Calculated properties

- (100)-oriented VPt$_{2}$Pd$_{6}$ surface in Fmmm, No. 69, 5.8 Å thin film: DFT-HSE06 theoretical band gap E$_{g}$ 0.0 eV
- (0001)-oriented RhPt$_{2}$Al$_{4}$ surface in R$\bar{3}$m, No. 166, 13.7 Å thin film: optB88-vdW theoretical band gap E$_{g}$ 0.0 eV
- Ba$_{3}$PtPd$_{4}$Au$_{4}$ in P2, No. 3: DFT-PBEsol theoretical band gap E$_{g}$ 0.0 eV
- (010)-oriented LaVOSe$_{2}$ surface in C2/m, No. 12, 7.8 Å thin film: DFT-HSE06 theoretical band gap E$_{g}$ 1.2 eV
- Co$_{2}$Pt$_{7}$ in Fmmm, No. 69: DFT-PBEsol theoretical band gap E$_{g}$ 0.0 eV
- LaCo$_{2}$Pt$_{3}$ in Cmmm, No. 65: DFT-r2SCAN theoretical band gap E$_{g}$ 0.0 eV
- (001)-oriented LiO$_{2}$ surface in Pbca, No. 61, 3.7 Å thin film: DFT-PBEsol theoretical band gap E$_{g}$ 0.7 eV
- (001)-oriented Zr$_{2}$CoGe surface in P2$_{1}$/m, No. 11, 13.7 Å thin film: DFT-PBEsol theoretical band gap E$_{g}$ 0.0 eV
- NaP, (001) film, about 10 Å thick, with Li for the outermost Na: HSEsol theoretical band gap E$_{g}$ 2.0 eV
- (010)-oriented Ag$_{2}$GeSSe$_{2}$ surface in Cmc2$_{1}$, No. 36, 3.6 Å thin film: DFT-r2SCAN theoretical band gap E$_{g}$ 1.7 eV
- Ti$_{2}$TaGe in P4/mmm, No. 123: DFT-HSE06 theoretical band gap E$_{g}$ 0.0 eV
- VTaC$_{2}$, slab model of the (100) surface, thickness t ≈ 13 Å: HSEsol theoretical band gap E$_{g}$ 0.0 eV
- (11$\bar{2}$0)-oriented RhPtCu$_{2}$ surface in R3m, No. 160, 6.6 Å thin film: SOGGA theoretical band gap E$_{g}$ 0.0 eV
- In$_{5}$GaN$_{2}$As$_{4}$ in Cm, No. 8: vdW-DF theoretical band gap E$_{g}$ 0.0 eV
- Hf2Mn3Fe, (10-10) film, about 12 Å thick (on the ordered crystal's own axes): DFT-HSE06 theoretical band gap E$_{g}$ 0.0 eV
- Sc4IrCoNi2 in R-3m, (11-20) surface, 11.1 Å film: DFT-HSE06 theoretical band gap E$_{g}$ 0.0 eV
- PbAl$_{2}$O$_{4}$ in Ama2, No. 40: DFT-HSE06 theoretical band gap E$_{g}$ 5.3 eV
- Sr$_{2}$CuAgZn in Cm, No. 8: HISS theoretical band gap E$_{g}$ 0.0 eV
- SrCuRhSb2 in P4/nmm, (100) surface, 4.5 Å film: DFT-PBEsol theoretical band gap E$_{g}$ 0.0 eV
- Sc$_{2}$Te, slab model of the (100) surface, thickness ≈ 8 Å, In substituted for the outermost Sc: vdW-DF3-opt1 theoretical band gap E$_{g}$ 0.0 eV
- Pt7SnSb2 in I4/mmm: HSEsol theoretical band gap E$_{g}$ 0.0 eV
- Cd$_{4}$S$_{3}$Se in Cm, No. 8: GW (G0W0 from r²SCAN) theoretical band gap E$_{g}$ 2.0 eV
- Sc2Zr2N3 in C2/m, (001) surface, 16.3 Å film: DFT-HSE06 theoretical band gap E$_{g}$ 0.0 eV
- Ti$_{2}$WNi in Cmmm, No. 65: DFT-HSE06 theoretical band gap E$_{g}$ 0.0 eV
- ScAg$_{3}$Zn$_{2}$ in P6$_{3}$/mmc, No. 194: DFT-r2SCAN theoretical band gap E$_{g}$ 0.0 eV
- RuIr$_{2}$Cu$_{2}$Al$_{4}$ in I$\bar{4}$m2, No. 119: DFT-PBEsol theoretical band gap E$_{g}$ 0.0 eV
- (110)-oriented PdCu$_{4}$Zn$_{5}$ surface in P4/mmm, No. 123, 4.2 Å thin film: r²SCAN+D3(BJ) theoretical band gap E$_{g}$ 0.0 eV
- (010)-oriented SnSiO$_{4}$ surface in Cmmm, No. 65, 12.9 Å thin film: PBEsol+D3(BJ) theoretical band gap E$_{g}$ 1.6 eV
- (001)-oriented Ca$_{3}$VN$_{3}$ surface in Cmcm, No. 63, 12.5 Å thin film: DFT (LDA) theoretical band gap E$_{g}$ 0.2 eV
- c-BN: DFT-HSE06 theoretical band gap E$_{g}$ 5.8 eV [experiment: band gap = 6.4 eV (cubic)]
- MgLaInSiO$_{6}$ in I$\bar{4}$, No. 82: DFT-HSE06 theoretical band gap E$_{g}$ 3.3 eV
- TiMn$_{2}$Co$_{6}$As$_{6}$ in R$\bar{3}$, No. 148: BEEF-vdW theoretical band gap E$_{g}$ 0.0 eV